First-principles data

## cubic boron monoarsenide in F4̄3m, #216, iron dopant on a boron site (Fe_{B}), q = +1
GGA-PBEsol results
remark: from a small supercell, whose images affect the defect strongly
Fe–As interatomic distance (4 closest As neighbours): 2.20 Å
k_stretch(Fe–As) for the 4 nearest As atoms: 12.9 eV/Å²